Relaxed structures from a DFT study of interstitial W at the perfect screw dislocation in Si (Fd-3m)

They can include metastable forms and reference structures, such as a clean host or a free molecule. Learned potentials proposed many of the starting structures, and made any amorphous part.

The defect in the dipole's cell (Si576W, charge -2), relaxed in r2SCAN:
577
Lattice="20.3435 -18.8596 1.9249 19.8426 18.8596 -1.9245 0 0 15.3992" pbc="T T T"
Si 28.881 9.855 -0.904
Si 13.287 8.954 -0.727
Si 26.649 9.097 -0.71
Si 13.282 6.601 -0.648
Si 15.507 9.761 -0.587
Si 15.506 12.117 -0.574
Si 24.41 13.015 -0.571
Si 17.769 5.868 -0.475
Si 24.437 5.931 -0.519
Si 19.987 6.678 -0.455
Si 19.976 9.035 -0.502
Si 22.197 9.844 -0.534
Si 22.189 12.203 -0.485
Si 17.721 12.93 -0.462
Si 17.8 3.514 -0.329
Si 17.697 15.287 -0.33
Si 19.907 16.102 -0.295
Si 15.748 0.362 -0.032
Si 39.061 0.384 0.009
Si 19.829 18.452 -0.031
Si 13.58 -0.451 0.05
Si 5.586 0.439 0.089
Si 28.755 0.573 0.268
Si 24.647 -3.509 0.373
Si 13.512 -2.808 0.365
Si 5.474 2.782 0.365
Si 34.514 3.473 0.439
Si 26.866 -2.704 0.5
Si 32.292 2.662 0.607
Si 7.709 3.501 0.609
Si 11.308 -6.009 0.739
Si 11.324 -3.692 0.656
Si 7.704 5.874 0.698
Si 29.149 -6.691 0.809
Si 30.009 6.707 0.924
Si 9.921 6.639 1.038
Si 9.923 8.999 0.95
Si 30.016 9.06 0.971
Si 9.05 -6.655 1.075
Si 31.388 -5.982 1.124
Si 31.397 -3.638 1.16
Si 27.758 6.021 1.192
Si 12.167 9.724 1.163
Si 12.205 2.677 1.345
Si 27.752 3.699 1.257
Si 14.411 5.84 1.33
Si 25.539 9.873 1.254
Si 25.54 12.232 1.312
Si 14.39 12.866 1.344
Si 6.761 -2.661 1.387
Si 16.637 6.636 1.422
Si 23.325 6.709 1.416
Si 16.63 8.99 1.361
Si 23.317 9.068 1.379
Si 18.849 9.801 1.421
Si 4.542 -3.483 1.504
Si 33.597 -2.819 1.466
Si 25.573 2.794 1.539
Si 14.429 3.483 1.483
Si 21.107 5.901 1.481
Si 18.838 12.157 1.46
Si 21.055 12.967 1.462
Si 10.287 -0.544 1.609
Si 18.923 2.731 1.634
Si 21.133 3.543 1.617
Si 21.025 15.321 1.603
Si 33.545 -0.468 1.794
Si 25.513 0.43 1.847
Si 23.348 -0.382 1.915
Si 35.743 0.35 1.922
Si 2.179 0.411 1.919
Si 12.41 0.355 1.884
Si 19.008 0.382 1.907
Si 16.798 -0.431 1.956
Si 6.669 -0.338 2.036
Si 19.15 -16.124 2.202
Si 21.359 -15.311 2.215
Si 21.288 -3.542 2.2
Si 16.844 -2.784 2.187
Si 23.497 -2.727 2.238
Si 21.34 -12.956 2.344
Si 19.093 -6.703 2.34
Si 21.311 -5.897 2.343
Si 14.629 -3.585 2.296
Si 35.651 2.693 2.305
Si 4.345 3.568 2.293
Si 16.876 -12.221 2.398
Si 23.559 -12.156 2.411
Si 16.875 -9.862 2.441
Si 23.561 -9.799 2.438
Si 19.096 -9.059 2.389
Si 14.638 -5.939 2.432
Si 14.652 -13.021 2.504
Si 25.786 -6.645 2.494
Si 28.025 -3.524 2.526
Si 10.156 -2.764 2.523
Si 25.78 -8.998 2.566
Si 12.414 -9.078 2.655
Si 12.421 -6.732 2.651
Si 28.021 -5.887 2.669
Si 28.758 0.588 2.703
Si 8.807 2.865 2.657
Si 31.169 3.48 2.658
Si 31.152 5.851 2.762
Si 8.706 0.561 2.936
Si 28.893 9.846 2.945
Si 30.268 -2.882 3.038
Si 11.057 5.843 3.034
Si 32.518 -6.797 3.063
Si 7.931 -5.847 3.062
Si 28.911 2.878 3.091
Si 13.279 8.981 3.145
Si 7.944 -3.482 3.171
Si 11.059 3.479 3.178
Si 13.285 6.623 3.217
Si 26.658 6.747 3.166
Si 26.657 9.097 3.154
Si 24.446 5.932 3.337
Si 19.972 9.029 3.348
Si 15.511 9.756 3.271
Si 22.192 9.839 3.317
Si 15.507 12.106 3.29
Si 24.406 13.005 3.276
Si 34.724 -3.649 3.368
Si 17.761 5.863 3.376
Si 19.98 6.672 3.394
Si 22.185 12.196 3.363
Si 17.718 12.93 3.394
Si 36.919 -2.8 3.538
Si 3.391 -2.718 3.487
Si 15.569 2.695 3.468
Si 17.787 3.507 3.52
Si 24.467 3.574 3.466
Si 17.691 15.288 3.529
Si 22.258 2.765 3.562
Si 19.9 16.103 3.562
Si 30.4 -0.646 3.732
Si 26.788 -0.337 3.724
Si 3.229 -0.379 3.833
Si 36.852 -0.447 3.823
Si 32.512 0.319 3.806
Si 15.617 0.354 3.828
Si 22.332 0.415 3.844
Si 13.389 -0.458 3.933
Si 20.134 -0.402 3.863
Si 5.396 0.437 3.907
Si 39.058 0.372 3.861
Si 19.813 18.452 3.852
Si 22.476 -16.1 4.119
Si 17.967 -3.57 4.127
Si 20.18 -2.755 4.101
Si 18.021 -15.353 4.165
Si 24.65 -3.494 4.217
Si 13.497 -2.801 4.214
Si 5.462 2.794 4.218
Si 17.999 -12.995 4.301
Si 24.676 -12.94 4.34
Si 20.219 -12.187 4.281
Si 20.218 -9.829 4.316
Si 22.44 -9.025 4.349
Si 15.762 -6.727 4.344
Si 22.441 -6.664 4.292
Si 17.981 -5.925 4.261
Si 26.871 -2.681 4.324
Si 34.505 3.457 4.3
Si 15.759 -9.085 4.384
Si 24.662 -5.859 4.377
Si 13.537 -12.242 4.478
Si 26.901 -12.162 4.502
Si 13.54 -9.887 4.531
Si 26.903 -9.81 4.508
Si 11.263 -3.519 4.469
Si 32.297 2.63 4.491
Si 7.65 3.682 4.497
Si 11.268 -5.892 4.574
Si 7.665 6.001 4.566
Si 29.133 -9.061 4.743
Si 29.135 -6.707 4.663
Si 30.034 6.647 4.758
Si 9.926 9.021 4.803
Si 30.024 9.014 4.804
Si 9.051 -6.653 4.928
Si 9.919 6.664 4.884
Si 31.393 -6.057 4.955
Si 31.389 -3.745 4.973
Si 27.8 5.922 5.034
Si 12.155 9.777 5.038
Si 27.818 3.567 5.104
Si 25.533 9.875 5.105
Si 6.768 -2.687 5.21
Si 12.214 2.646 5.223
Si 14.411 5.825 5.182
Si 16.63 8.988 5.219
Si 23.315 9.066 5.228
Si 25.531 12.23 5.166
Si 14.39 12.871 5.203
Si 4.547 -3.498 5.346
Si 33.596 -2.925 5.284
Si 14.436 3.464 5.34
Si 21.105 5.902 5.329
Si 16.635 6.631 5.278
Si 23.322 6.708 5.263
Si 18.851 9.799 5.272
Si 18.844 12.156 5.31
Si 21.062 12.969 5.312
Si 25.61 2.788 5.384
Si 21.036 15.326 5.449
Si 8.687 0.532 5.458
Si 18.919 2.732 5.479
Si 21.131 3.546 5.462
Si 33.616 -0.606 5.636
Si 6.565 -0.366 5.741
Si 18.987 0.38 5.729
Si 25.781 0.448 5.712
Si 16.794 -0.437 5.756
Si 23.535 -0.363 5.774
Si 35.751 0.325 5.806
Si 2.179 0.411 5.82
Si 12.303 0.323 5.877
Si 16.836 -2.787 6.026
Si 19.131 -16.138 6.063
Si 21.347 -15.328 6.069
Si 14.623 -3.594 6.14
Si 21.317 -3.527 6.057
Si 23.539 -2.711 6.102
Si 30.058 -0.721 6.051
Si 4.343 3.571 6.149
Si 21.334 -12.973 6.197
Si 19.097 -9.056 6.243
Si 19.102 -6.697 6.196
Si 21.324 -5.886 6.198
Si 35.598 2.666 6.191
Si 16.87 -12.226 6.253
Si 23.554 -12.171 6.264
Si 16.875 -9.865 6.295
Si 23.552 -9.818 6.289
Si 25.767 -6.688 6.34
Si 14.636 -5.949 6.272
Si 14.649 -13.036 6.366
Si 25.776 -9.042 6.412
Si 12.412 -6.729 6.45
Si 27.966 -3.57 6.36
Si 8.818 2.754 6.362
Si 12.41 -9.087 6.474
Si 27.981 -5.917 6.52
Si 10.165 -2.878 6.515
Si 31.186 3.444 6.595
Si 31.157 5.82 6.624
Si 30.189 -2.919 6.765
Si 10.268 -0.573 6.786
Si 28.891 9.828 6.771
Si 7.916 -5.849 6.913
Si 11.041 5.844 6.875
Si 32.494 -6.727 6.96
Si 7.914 -3.487 7.044
Si 28.942 2.789 6.99
Si 11.029 3.477 7
Si 26.666 6.72 6.982
Si 13.282 8.967 6.983
Si 26.66 9.072 6.985
Si 13.279 6.61 7.058
Si 15.507 9.762 7.126
Si 15.504 12.116 7.147
Si 24.412 13.013 7.133
Si 34.721 -3.651 7.229
Si 31.976 -0.147 7.238
Si 17.769 5.869 7.229
Si 24.448 5.924 7.175
Si 19.988 6.677 7.245
Si 19.977 9.034 7.2
Si 22.198 9.843 7.167
Si 22.19 12.201 7.216
Si 17.721 12.926 7.241
Si 3.409 -2.717 7.33
Si 15.587 2.699 7.325
Si 24.473 3.567 7.302
Si 36.91 -2.798 7.397
Si 22.259 2.762 7.4
Si 17.799 3.516 7.372
Si 17.698 15.282 7.372
Si 19.908 16.101 7.406
Si 22.324 0.407 7.635
Si 13.575 -0.453 7.748
Si 3.362 -0.375 7.69
Si 20.11 -0.405 7.682
Si 36.815 -0.449 7.719
Si 15.743 0.359 7.667
Si 39.016 0.372 7.727
Si 29.098 0.569 7.735
Si 19.833 18.453 7.663
Si 26.885 -0.304 7.75
Si 5.588 0.444 7.788
Si 20.172 -2.756 7.942
Si 22.471 -16.095 7.979
Si 17.981 -15.371 8.026
Si 17.958 -3.566 7.971
Si 20.207 -12.194 8.13
Si 22.452 -6.66 8.145
Si 17.972 -5.923 8.109
Si 24.691 -3.484 8.08
Si 13.509 -2.811 8.063
Si 5.479 2.787 8.064
Si 17.984 -13.01 8.157
Si 24.682 -12.933 8.199
Si 20.218 -9.834 8.166
Si 15.752 -9.084 8.234
Si 22.441 -9.022 8.198
Si 15.753 -6.727 8.194
Si 24.677 -5.85 8.227
Si 26.921 -2.662 8.212
Si 34.376 3.395 8.18
Si 13.525 -12.234 8.332
Si 7.713 3.509 8.308
Si 26.9 -12.131 8.401
Si 13.527 -9.868 8.378
Si 26.909 -9.78 8.386
Si 11.308 -6.015 8.434
Si 11.322 -3.698 8.352
Si 7.709 5.884 8.398
Si 29.15 -6.664 8.509
Si 29.145 -9.029 8.598
Si 32.123 2.561 8.55
Si 30.017 6.683 8.594
Si 9.928 9.02 8.647
Si 30.016 9.038 8.647
Si 9.925 6.655 8.737
Si 9.054 -6.675 8.76
Si 31.352 -5.834 8.813
Si 31.336 -3.424 8.856
Si 27.791 3.623 8.926
Si 27.779 5.96 8.885
Si 12.158 9.785 8.853
Si 25.548 9.856 8.95
Si 12.206 2.676 9.044
Si 14.413 5.838 9.027
Si 25.545 12.219 9.009
Si 14.378 12.922 9.045
Si 33.604 -2.795 9.106
Si 6.761 -2.659 9.086
Si 16.637 6.639 9.126
Si 23.332 6.704 9.109
Si 16.629 8.994 9.069
Si 23.323 9.063 9.076
Si 18.85 9.8 9.122
Si 4.543 -3.484 9.205
Si 25.592 2.79 9.232
Si 14.429 3.481 9.182
Si 21.112 5.899 9.178
Si 18.84 12.156 9.16
Si 21.057 12.965 9.162
Si 10.287 -0.547 9.308
Si 18.927 2.73 9.33
Si 21.139 3.542 9.309
Si 21.029 15.32 9.301
W 31.149 0.432 9.352
Si 33.414 -0.475 9.487
Si 25.584 0.433 9.532
Si 16.794 -0.435 9.649
Si 23.403 -0.381 9.605
Si 2.181 0.415 9.614
Si 12.409 0.354 9.583
Si 19.003 0.38 9.595
Si 6.673 -0.336 9.733
Si 35.628 0.356 9.659
Si 19.125 -16.133 9.912
Si 21.342 -15.314 9.918
Si 21.299 -3.541 9.899
Si 16.841 -2.787 9.882
Si 23.514 -2.727 9.938
Si 21.337 -12.956 10.045
Si 19.092 -6.709 10.04
Si 21.312 -5.898 10.043
Si 14.627 -3.589 9.992
Si 35.606 2.706 10.02
Si 4.35 3.575 9.989
Si 16.838 -12.251 10.105
Si 23.558 -12.147 10.111
Si 16.861 -9.884 10.142
Si 23.57 -9.786 10.138
Si 19.086 -9.069 10.089
Si 14.635 -5.943 10.128
Si 14.608 -13.079 10.214
Si 25.815 -6.609 10.197
Si 28.096 -3.443 10.245
Si 10.156 -2.768 10.22
Si 12.411 -9.086 10.347
Si 25.793 -8.97 10.266
Si 12.418 -6.738 10.345
Si 28.056 -5.824 10.374
Si 8.811 2.867 10.354
Si 31.101 3.653 10.436
Si 31.111 5.977 10.514
Si 8.709 0.562 10.634
Si 28.893 9.841 10.629
Si 32.499 -6.716 10.74
Si 11.06 5.848 10.729
Si 7.934 -5.857 10.751
Si 30.293 -2.597 10.844
Si 28.878 0.553 10.79
Si 28.892 2.885 10.842
Si 13.28 8.993 10.822
Si 7.946 -3.49 10.863
Si 11.062 3.482 10.876
Si 13.286 6.632 10.905
Si 26.669 6.713 10.857
Si 26.665 9.072 10.85
Si 24.447 5.929 11.033
Si 19.975 9.028 11.046
Si 15.505 9.781 10.971
Si 22.196 9.836 11.013
Si 15.495 12.14 10.985
Si 24.409 13.002 10.971
Si 34.708 -3.579 11.059
Si 17.764 5.86 11.074
Si 19.983 6.671 11.091
Si 22.188 12.194 11.061
Si 17.716 12.937 11.087
Si 36.919 -2.783 11.229
Si 3.393 -2.717 11.186
Si 15.571 2.693 11.164
Si 17.79 3.505 11.216
Si 24.47 3.573 11.152
Si 17.693 15.294 11.216
Si 22.26 2.765 11.255
Si 19.904 16.105 11.257
Si 26.796 -0.348 11.436
Si 3.236 -0.377 11.525
Si 20.125 -0.404 11.544
Si 36.864 -0.429 11.492
Si 15.617 0.352 11.523
Si 22.32 0.412 11.509
Si 39.071 0.38 11.548
Si 19.834 18.454 11.534
Si 13.389 -0.46 11.63
Si 5.402 0.438 11.603
Si 32.417 0.581 11.592
Si 22.481 -16.095 11.812
Si 17.964 -3.569 11.822
Si 20.176 -2.755 11.792
Si 17.99 -15.356 11.873
Si 24.66 -3.487 11.925
Si 13.496 -2.803 11.911
Si 5.466 2.795 11.913
Si 17.991 -12.997 12.001
Si 24.683 -12.93 12.036
Si 20.213 -12.186 11.979
Si 20.219 -9.827 12.014
Si 22.442 -9.02 12.047
Si 15.762 -6.721 12.041
Si 22.447 -6.66 11.99
Si 17.98 -5.923 11.958
Si 26.886 -2.676 12.038
Si 34.492 3.524 12.015
Si 15.756 -9.076 12.081
Si 24.671 -5.85 12.078
Si 30.39 -0.493 12.128
Si 13.523 -12.22 12.18
Si 26.908 -12.147 12.2
Si 13.538 -9.873 12.229
Si 26.916 -9.79 12.205
Si 11.262 -3.522 12.167
Si 7.653 3.684 12.192
Si 11.267 -5.895 12.27
Si 32.239 2.837 12.272
Si 7.668 6.002 12.261
Si 29.146 -9.033 12.441
Si 29.161 -6.671 12.358
Si 29.991 6.734 12.484
Si 9.932 9.024 12.495
Si 30.004 9.076 12.525
Si 9.049 -6.657 12.619
Si 9.922 6.666 12.579
Si 31.408 -5.978 12.657
Si 31.423 -3.642 12.688
Si 12.167 9.766 12.721
Si 27.78 3.557 12.847
Si 27.783 5.925 12.765
Si 25.534 9.874 12.795
Si 6.771 -2.691 12.907
Si 12.216 2.646 12.921
Si 14.412 5.826 12.872
Si 16.63 8.989 12.909
Si 23.316 9.066 12.927
Si 25.532 12.229 12.86
Si 14.382 12.928 12.9
Si 4.549 -3.5 13.043
Si 33.604 -2.767 12.984
Si 14.437 3.464 13.034
Si 21.104 5.902 13.026
Si 16.636 6.631 12.972
Si 23.322 6.708 12.96
Si 18.851 9.801 12.968
Si 18.842 12.16 13.005
Si 21.062 12.969 13.008
Si 25.573 2.788 13.094
Si 21.036 15.326 13.147
Si 8.688 0.531 13.155
Si 18.918 2.731 13.175
Si 21.13 3.546 13.156
Si 33.627 -0.4 13.319
Si 6.566 -0.369 13.439
Si 18.987 0.38 13.419
Si 25.684 0.435 13.36
Si 16.794 -0.435 13.452
Si 23.464 -0.372 13.452
Si 2.193 0.413 13.511
Si 35.809 0.372 13.47
Si 12.307 0.323 13.577
Si 19.147 -16.129 13.746
Si 16.835 -2.785 13.723
Si 21.36 -15.318 13.76
Si 14.623 -3.59 13.838
Si 21.301 -3.53 13.751
Si 23.516 -2.717 13.793
Si 35.66 2.711 13.848
Si 4.348 3.57 13.844
Si 21.345 -12.961 13.89
Si 19.101 -9.047 13.94
Si 19.101 -6.692 13.892
Si 21.32 -5.887 13.893
Si 16.878 -12.2 13.951
Si 23.565 -12.158 13.959
Si 16.88 -9.845 13.992
Si 23.565 -9.801 13.985
Si 25.794 -6.656 14.04
Si 14.636 -5.943 13.97
Si 14.656 -12.987 14.066
Si 25.794 -9.019 14.109
Si 28.025 -3.508 14.076
Si 8.817 2.753 14.06
Si 12.404 -9.072 14.175
Si 12.411 -6.718 14.151
Si 28.022 -5.875 14.218
Si 10.166 -2.879 14.214
Si 31.103 3.57 14.274
Si 31.119 5.921 14.343
Si 10.27 -0.573 14.485
Si 32.514 -6.744 14.628
Si 7.918 -5.853 14.611
Si 30.282 -2.92 14.585
Si 30.425 -0.599 14.566
Si 11.041 5.841 14.571
Si 7.916 -3.489 14.742
Si 11.029 3.474 14.697
Si 26.643 6.751 14.685
Si 28.893 2.795 14.775
Si 34.711 -3.567 14.922
Si 3.409 -2.718 15.028
Si 15.587 2.702 15.024
Si 24.451 3.573 15.01
Si 36.925 -2.782 15.086
Si 22.242 2.765 15.104
Si 32.448 0.35 15.301
Si 22.295 0.412 15.332
Si 3.361 -0.376 15.389
Si 20.091 -0.404 15.381
Si 26.658 -0.375 15.393
Si 36.876 -0.433 15.372
Si 20.165 -2.755 15.641
Si 22.479 -16.094 15.671
Si 18.029 -15.339 15.71
Si 17.953 -3.564 15.67
Si 18.007 -12.984 15.845
Si 20.225 -12.182 15.825
Si 22.441 -6.667 15.84
Si 17.972 -5.919 15.808
Si 24.683 -12.935 15.895
Si 20.222 -9.826 15.862
Si 15.754 -9.074 15.933
Si 22.443 -9.023 15.895
Si 15.752 -6.719 15.894
Si 24.664 -5.868 15.924
Si 13.521 -12.207 16.033
Si 26.9 -12.138 16.098
Si 13.524 -9.847 16.08
Si 26.906 -9.79 16.084
Si 29.144 -9.051 16.295
